Crystal, Space group, Method, Remark, Result
AlGa2, I4/mmm, DFT (PBE), -, density 5.139 g/cm³; mean distance to the nearest neighbour 2.879 Å; lattice constant a 2.997 Å; lattice constant c 11.97 Å; mean distance from the Ga site to its 12 nearest neighbours 2.951 Å
SnGe2Si3N8, Pm, HSE06@PBE, -, calculated band gap 3.73 eV
Zn2InAl3O8, Cm, PW91, -, calculated smallest direct gap 2.135 eV
MoCrN2, Pmm2, DFT (LDA), -, density of states within about 0.2 eV of the Fermi level 0.601 states/eV per atom; mean Fermi velocity 3.646 10⁵ m/s
InGa3O6, Cm, DFT (PBEsol), doubtful, lattice constant a 11.46 Å; lattice constant c 6.750 Å
MgZrCSe, P3m1, DFT (PBE), doubtful, hole mass (harmonic mean over directions) 6.022 m_e
Pt2LaZn, P4/mmm, PET-OMat-S (machine-learned potential), -, lowest optical phonon at the zone centre (negative if imaginary) 49.51 cm⁻¹
CrTi7N8, P-3m1, SevenNet-l3i5 (machine-learned potential), -, volume 9.6 Å³/atom